- Ga8Fe4Sc (I4/mmm): r2SCAN meta-GGA states at the Fermi level 0.46 per eV per atom
- PdCa2Sr (Cmcm): r2SCAN meta-GGA states at the Fermi level 0.50 per eV per atom
- FeNi3Ga2 (P-3m1): r2SCAN meta-GGA states at the Fermi level 0.60 per eV per atom
- Ca3Ag3Zn2 (Cmcm): r2SCAN meta-GGA states at the Fermi level 0.47 per eV per atom
- Mg3Si2 (C2/c): r2SCAN meta-GGA states at the Fermi level 0.22 per eV per atom
- Ir6CrMo (P-6m2): r2SCAN meta-GGA states at the Fermi level 0.62 per eV per atom
- AgPd9Ta2 (P4/mmm): r2SCAN meta-GGA states at the Fermi level 0.21 per eV per atom
- Re2ThLa2N6 (I4/mmm): r2SCAN meta-GGA states at the Fermi level 0.24 per eV per atom
- InRhNiMn (F-43m): r2SCAN meta-GGA states at the Fermi level 0.27 per eV per atom
- SrNi2In (R3m): r2SCAN meta-GGA states at the Fermi level 0.58 per eV per atom
- ZnCu2Ca8 (Cm): r2SCAN meta-GGA states at the Fermi level 0.74 per eV per atom
- PtMg2BaSi (I4mm): r2SCAN meta-GGA states at the Fermi level 0.40 per eV per atom
- ReBr5 (P-1): r2SCAN+rVV10 states at the Fermi level 0.49 per eV per atom
- RhCo3Ti4 (R-3m): r2SCAN meta-GGA states at the Fermi level 0.69 per eV per atom
- La4In5S13 (Pbam): r2SCAN meta-GGA states at the Fermi level 0.12 per eV per atom
- Zn10Pd2La (Fmmm): r2SCAN meta-GGA states at the Fermi level 0.46 per eV per atom
- MnTeS4 (P2/m): r2SCAN+rVV10 states at the Fermi level 0.047 per eV per atom
- HfPd6Al5 (Immm): r2SCAN meta-GGA states at the Fermi level 0.36 per eV per atom
- Ga3Rh2Ba2 (C2/m): r2SCAN meta-GGA states at the Fermi level 0.47 per eV per atom
- Zr4Al2S (C2/m): r2SCAN meta-GGA states at the Fermi level 0.63 per eV per atom
- SnHf4SiC2 (P-6m2): r2SCAN meta-GGA states at the Fermi level 0.28 per eV per atom
- ZrCuGe (Pnma): r2SCAN meta-GGA states at the Fermi level 0.40 per eV per atom
- Rh5Hf4Y (P4/mmm): r2SCAN meta-GGA states at the Fermi level 0.65 per eV per atom
- Hf3TiSi4 (Pm): r2SCAN meta-GGA states at the Fermi level 0.21 per eV per atom